Fe5Pt4Ni (P4/mmm), -1.5% uniaxial strain along [001] / r2SCAN (remark: doubtful) / energy relative to the unstrained cell 1.943 meV/atom
ordered Ga0.625Al0.375As (Cm, no. 8) / GFN1-xTB (tight binding) / volume 23.1 Å³/atom
GeSi5 (P3m1, no. 156), -1.2% uniaxial strain along [11-20] / GW (G0W0 from PBEsol) / calculated band gap 0.66 eV
Mg4SSe2Te (R3m) / HSE06 / calculated band gap 2.32 eV
LaCu3O4 (Pm-3n, no. 223) / HSE06 / volume 11.9 Å³/atom
Ti3B2O (C2/c) / PBEsol / formation energy -1.31 eV/atom
Cs2PbCl5Br (I4mm, no. 107) / PET-MAD-S 1.6 (machine-learned potential) (remark: without LO-TO splitting) / highest zone-center phonon 263 cm-1
RbMg4As3 (P4/mmm) / PBEsol (remark: doubtful) / static dielectric constant 15.1
dipotassium cyanamide (K2CN2) (C2/m, no. 12) / r2SCAN / electron effective mass 0.70 m_e
Cs2TiClBr5 (I4mm, no. 107), on the lattice of Cs2HfClBr5 / r2SCAN / shear modulus (Hill average) 5.32 GPa / Young's modulus (Hill average) 13.31 GPa / elastic constant C11 16.18 GPa / elastic constant C12 3.76 GPa / elastic constant C13 6.46 GPa
AgCO3 (R-3c, no. 167), +1% biaxial strain in the (0001) plane / r2SCAN / lattice constant a 5.013 Å / lattice constant c 15.78 Å / density 4.871 g/cm³ / mean distance to the nearest neighbour 1.491 Å / shortest distance from Ag to its first shell of neighbours 2.304 Å / longest distance from Ag to its first shell of neighbours 2.304 Å
Fe3Ir (P4/mmm, no. 123), +3.6% biaxial strain in the (001) plane, other dimensions held / PET-OMat-S (machine-learned potential) / energy relative to the unstrained cell 41.86 meV/atom / mean in-plane stress, positive in tension 14.38 GPa
CI4 (I-42m) / HSE06+D3 / volume 40.7 Å³/atom
niobium monoarsenide (NbAs) (I41md, no. 109), +0.75% shear strain between [100] and [001] / r2SCAN+D3(BJ)-ATM+SOC / energy relative to the unstrained cell 0.248 meV/atom / shear stress 0.593 GPa
TaNb2WTe8 (P-6m2, no. 187) / r2SCAN+rVV10 / density 8.024 g/cm³ / mean distance to the nearest neighbour 2.782 Å / lattice constant a 3.651 Å / lattice constant c 28.17 Å / mean distance from the Te site to its 3 nearest neighbours 2.782 Å
B4As3P (P-43m) / r2SCAN / bulk modulus 149 GPa
C10H4N2S2 (P-1), at 2 GPa / r2SCAN+D3(BJ) (remark: without LO-TO splitting) / highest zone-center phonon 3236 cm-1
Ta7Rh6 (R-3m, no. 166) / vdW-DF (remark: doubtful: it includes the strain energy of another functional's geometry) / formation energy -0.37 eV/atom
Pd9NiAg2 (P4/mmm), -3% biaxial strain in the (001) plane, other dimensions held / r2SCAN (remark: doubtful: the k-mesh, or the interpolation on it, may be too coarse) / largest spin moment on one atom 1.018 μB
silver indium ditelluride (AgInTe2) (P3m1, no. 156) / WC (remark: doubtful: the average over energy may be far from the value at the Fermi level itself, and can even change the other way) / density of states within about 0.2 eV of the Fermi level 0.176 states/eV per atom
WInOBr4 (C2/m, no. 12) / r2SCAN+rVV10 (remark: doubtful: the average over energy may be far from the value at the Fermi level itself, and can even change the other way) / density of states within about 0.2 eV of the Fermi level 0.792 states/eV per atom
YAg (Cmcm, no. 63) / WC / calculated band gap 0.00 eV [expt.: YAg (B2 (CsCl type), Pm-3m): band gap 0 eV (a metal, no gap)]
ZnRhSi2 (P4/nmm, no. 129) / HSE06 / bulk modulus 141 GPa
PtTl2F6 (P-3m1, no. 164), +3% uniaxial strain along [1-100], other dimensions held / HSE06 / onset of strong absorption (10 per μm) 4.172 eV / reflectance at 589 nm 9.127 % / refractive index at 589 nm 1.866 / extinction coefficient at 589 nm 0.000 / refractive index at 193 nm 2.159 / extinction coefficient at 193 nm 0.067